DFT results

Compound & Space group & Case & Method & Remark & Electron effective mass [m0] \\
\hline
2H-molybdenum ditelluride & P63/mmc, No. 194 & two-dimensional structure, N = 3 layers & DFT-LDA & - & 0.53 \\
AlInP6O18 & P1 & - & PBE+D3 & - & 1.05 \\
ordered W0.75Mo0.25S1.5Se0.5 & Cm, No. 8 & two-dimensional structure, 1L & PBE+D3(BJ) & - & 0.52 \\
Tl2ZnI2Cl2 & P21, No. 4 & - & PW91 & - & 0.70 \\
spinel ZnIn2O4 & Fd-3m & - & DFT (PBEsol) & - & 0.18 \\
In3Ga3S2Se4 & Cm & - & PBE+D3 & - & 0.11 \\
CsRbY2Cd2N4 & P222 & - & DFT (PBEsol) & - & 0.28 \\
SrPbLa4O8 & Amm2, No. 38 & - & r2SCAN meta-GGA & - & 1.50 \\
SrHfSi3O9 & P-6c2 & - & DFT-LDA & - & 0.51 \\
PbCd4Se5 & Imm2, No. 44 & - & DFT (PBE) & - & 0.67 \\
Li4MgZnSiGeO8 & Pm & - & vdW-DF & - & 0.46 \\
ordered Ga0.8Al0.2P0.8As0.2 & Cm, No. 8 & - & DFT (PBEsol) & doubtful & 0.34 \\
LiBiHf2O6 & R3 & - & DFT (PBE) & - & 0.61 \\
RbAlHf2S4O2 & Cmmm, No. 65 & - & DFT (PBE) & - & 0.24 \\
ordered Sb2Se2.5S0.5 & Pmn21, No. 31 & - & PBE+D3(BJ) & - & 0.37 \\
Ca4Cl5F3 & P-43m & - & WC & - & 0.88 \\
ordered Ba0.5Sr0.5Zr0.5Ti0.5O3 & F-43m, No. 216 & - & SCAN & - & 0.62 \\
yttrium niobate & P21, No. 4 & - & DFT (PBE) & - & 1.50 \\
ordered Na0.5Li0.5Ag4Cl5 & P-1, No. 2 & - & PBE+D4 & - & 0.30 \\
ordered Cd0.5Zn0.5S0.25Se0.75 & Pm, No. 6 & - & DFT (PBE) & - & 0.08 \\
half-Heusler titanium cobalt antimonide & F-43m, No. 216 & - & DFT (PBEsol) & - & 2.07 \\
gallium(II) sulfide & P-6m2, No. 187 & two-dimensional structure, N = 4 layers & r²SCAN+rVV10 & - & 0.47 \\
ordered GeTe0.75Se0.25 & R3m, No. 160 & - & DFT (PBEsol) & - & 0.24 \\
Hf3Se5Te & R3 & - & r²SCAN+rVV10 & - & 0.41 \\
ordered ZnSi0.25Ge0.75N2 & P1, No. 1 & - & GLLB-SC & - & 0.24 \\
CaCdF4 & Pmmn, No. 59 & - & DFT-LDA & - & 0.54 \\
ordered Na0.5Li0.5Ta0.5Nb0.5O3 & R3, No. 146 & - & r2SCAN meta-GGA & doubtful & 2.40 \\
ordered MgSn0.5Si0.5O3 & R3, No. 146 & - & DFT (PBE) & - & 0.37 \\
GaB2Al3N6 & P31m & - & DFT (PBE) & - & 0.42 \\
KBi4O6I & P6/mmm, No. 191 & - & r2SCAN meta-GGA & - & 0.35 \\
MgCdZn2Se2S2 & Cm & - & DFT (PBEsol) & - & 0.14 \\
YScTa2O8 & P2, No. 3 & - & r2SCAN meta-GGA & doubtful & 1.83 \\